At the transition-state theory on optB88-vdW//r2SCAN+rVV10 level, the reaction [C5H4N]* + Hf(MeCp)2Me(OMe) → Me* + [C5H4N]Hf(MeCp)2(OMe)* (Hf(MeCp)2Me(OMe) = methoxo(methyl)bis(methylcyclopentadienyl)hafnium) at a full inhibitor layer of pyridine (bound by pyridine → C5H4N* + ½ H2; 4.7 per nm²), less one molecule per cell, on bare tungsten(110) (1.48 nm² cell, gas at 10 Pa) (remark: not checked against measurements; from a constrained structure, not a true saddle; the top may be a constrained point on the way into the layer; with estimated vibrations) shows a log10(k/s⁻¹) from the adsorbed state at 250 °C of -1.1.
According to transition-state theory on ωB97M-V//r2SCAN+rVV10, the reaction O-H* + HfCp(OMe)3 → O-Hf(C5H5)(OMe)2* + MeOH (HfCp(OMe)3 = (cyclopentadienyl)trimethoxohafnium) on hydroxylated monoclinic ZrO2(-111), with 4.5 bridging OH per nm² (1.33 nm² cell, gas at 10 Pa) (remark: r2SCAN+rVV10 missed its lab check on sticking probabilities; a lower path may exist; includes a rearrangement of the surface; with estimated vibrations) has a log10(k/s⁻¹) from the adsorbed state at 250 °C of 0.6.
At the transition-state theory on HSE06-D3(BJ)//r2SCAN+rVV10 level, the reaction SiH3Cl → SiH3* + Cl* on amorphous Al2O3 with 7.2 OH per nm² (1.11 nm² cell, gas at 10 Pa) (remark: r2SCAN+rVV10 missed its lab check on sticking probabilities; a lower path may exist; includes a surface proton's move; one patch of a glass that a learned potential made; the slab has a lower form; with estimated vibrations) shows a log10(k/s⁻¹) from the adsorbed state at 250 °C of 0.1.
At the transition-state theory on optB88-vdW//r2SCAN+rVV10 level, the reaction MoO2Cl2 → MoO2Cl* + Cl* at a full inhibitor layer of butylphosphonic acid (bound by BuPO3H2 + OH* → PC4H10O3* + H2O; 3.3 per nm²), less one molecule per cell, on a-HfO2 slab with 6.7 surface OH per nm² (1.19 nm² cell, gas at 10 Pa) (remark: not checked against measurements; one patch of a glass that a learned potential made; with estimated vibrations) shows a log10(k/s⁻¹) from the adsorbed state at 400 °C of 10.2.
According to transition-state theory on rev-vdW-DF2//r2SCAN+rVV10, the reaction [C2H3O2]* + RuCp2 → C5H5* + [C2H3O2]Ru(C5H5) (RuCp2 = bis(cyclopentadienyl)ruthenium) at a full inhibitor layer of acetic acid (bound by AcOH + NH2* → C2H3O2* + NH3; 4.3 per nm²) on amorphous Si3N4 with 4.3 NH2 and 4.3 NH per nm² (1.16 nm² cell, gas at 10 Pa) (remark: not checked against measurements; from a constrained structure, not a true saddle; its edge-sharing tetrahedra may be unusually reactive; one patch of a glass that a learned potential made; the slab has a lower form; with estimated vibrations) has a log10(k/s⁻¹) from the adsorbed state at 250 °C of -34.0.
According to transition-state theory on optB88-vdW//r2SCAN+rVV10, the reaction HexSH → C6H13S* + H* (by S-H scission, opening one of the surface's Si-O bonds; HexSH = hexanethiol) on a-SiO2 slab with 4.1 surface OH per nm² (1.45 nm² cell, gas at 10 Pa) (remark: r2SCAN+rVV10 missed its lab check on sticking probabilities; a lower path may exist; one patch of a glass that a learned potential made; the saddle covers only part of the step; the slab has a lower form; with estimated vibrations) has a log10(k/s⁻¹) from the adsorbed state at 250 °C of -3.9.
At the transition-state theory on optB88-vdW//r2SCAN+rVV10 level, the reaction HfCp(NMe2)3 → Hf(C5H5)(NMe2)2* + NMe2* (HfCp(NMe2)3 = (cyclopentadienyl)tris(dimethylamido)hafnium) at a full inhibitor layer of 2,2,6,6-tetramethyl-3,5-heptanedione (enol) (bound by Hthd → C11H19O2* + ½ H2; 1.9 per nm²) on bare ruthenium(0001) (1.57 nm² cell, gas at 10 Pa) (remark: not checked against measurements; from a constrained structure, not a true saddle; the inhibitors move aside, over an unknown barrier; with estimated vibrations) shows a log10(k/s⁻¹) from the adsorbed state at 250 °C of -31.3.
At the transition-state theory on ωB97M-V//r2SCAN+rVV10 level, the reaction GeH4 → GeH3* + H* (opening one of the surface's Si-Si bonds) on Si(100)-(2×1):Cl with one Cl per dimer atom (1.18 nm² cell, gas at 10 Pa) (remark: r2SCAN+rVV10 missed its lab check on sticking probabilities; an approximate top, which may be no true saddle) shows a log10(k/s⁻¹) from the adsorbed state at 250 °C of -11.0.
According to transition-state theory on optB88-vdW//r2SCAN+rVV10, the reaction HfCp2Cl2 → Hf(C5H5)2Cl* + Cl* (HfCp2Cl2 = dichlorobis(cyclopentadienyl)hafnium) at a full inhibitor layer of aniline (bound by aniline → C6H6N* + ½ H2; 5.4 per nm²), less one molecule per cell, on bare copper(111) (1.48 nm² cell, gas at 10 Pa) (remark: not checked against measurements; a surface atom is drawn up, over an unknown barrier; from a constrained structure, not a true saddle; with estimated vibrations) has a log10(k/s⁻¹) from the adsorbed state at 250 °C of -11.8.
According to transition-state theory on rev-vdW-DF2//r2SCAN+rVV10, the reaction Si-H* + BCl3 → Si-Cl* + BHCl2 on H-terminated Si0.5Ge0.5(100)-(2×1) (one H per dimer atom) (1.22 nm² cell, gas at 10 Pa) (remark: this method missed its lab check on sticking probabilities; one random arrangement of the alloy; with estimated vibrations) has a log10(k/s⁻¹) from the adsorbed state at 250 °C of 6.4.
At the transition-state theory on optB88-vdW//r2SCAN+rVV10 level, the reaction O-[C5H13O2Si]* + Hf(NMe2)4 → O-Hf(NMe2)3* + [C5H13O2Si]NMe2* (Hf(NMe2)4 = tetrakis(dimethylamido)hafnium) at a full inhibitor layer of trimethoxy(propyl)silane (bound by Si(nPr)(OMe)3 + H* → SiC5H13O2* + CH4O; 2.0 per nm²), less one molecule per cell, on a-TiO2 slab with 4.1 surface OH per nm² (1.46 nm² cell, gas at 10 Pa) (remark: not checked against measurements; an unconfirmed saddle; one patch of a glass that a learned potential made; with estimated vibrations) shows a log10(k/s⁻¹) from the adsorbed state at 250 °C of -4.8.
At the transition-state theory on rev-vdW-DF2//r2SCAN+rVV10 level, the reaction MoCl5 → MoCl4* + Cl* at a full inhibitor layer of HCOOH (bound by HCOOH → CHO2* + ½ H2; 7.2 per nm²) on bare molybdenum(110) (1.54 nm² cell, gas at 10 Pa) (remark: not checked against measurements; each molecule is taken to wait as the bound ion; the adsorbed precursor is ionized, so this holds only at about one per cell; the inhibitors move aside, over an unknown barrier; with estimated vibrations) shows a log10(k/s⁻¹) from the adsorbed state at 400 °C of -5.0.
At the transition-state theory on rev-vdW-DF2//r2SCAN+rVV10 level, the reaction Ru(PhEt)(Et-chd) → Ru(PhEt)* + Et-chd* (Ru(PhEt)(Et-chd) = (1-ethyl-1,4-cyclohexadiene)(ethylbenzene)ruthenium) at a full inhibitor layer of butylphosphonic acid (bound by BuPO3H2 → PC4H10O3* + ½ H2; 5.6 per nm²), less one molecule per cell, on TiN(100) (clean surface) (1.78 nm² cell, gas at 10 Pa) (remark: not checked against measurements; a surface atom is drawn up, over an unknown barrier; from a constrained structure, not a true saddle; its electronic state is in doubt; with estimated vibrations) shows a log10(k/s⁻¹) from the adsorbed state at 250 °C of -71.4.
According to transition-state theory on rev-vdW-DF2//r2SCAN+rVV10, the reaction O-H* + Hf(NMe2)4 → O-Hf(NMe2)3* + HNMe2 (Hf(NMe2)4 = tetrakis(dimethylamido)hafnium) at a full inhibitor layer of (dimethylamino)trimethylsilane (bound by SiMe3(NMe2) + H* → SiC3H9* + C2H7N; 2.7 per nm²) on model native oxide of W: a-WO3, 4.1 OH nm⁻² (1.46 nm² cell, gas at 10 Pa) (remark: not checked against measurements; a surface atom is drawn up, over an unknown barrier; from a constrained structure, not a true saddle; one patch of a glass that a learned potential made; the true top may be higher; with estimated vibrations) has a log10(k/s⁻¹) from the adsorbed state at 250 °C of -22.0.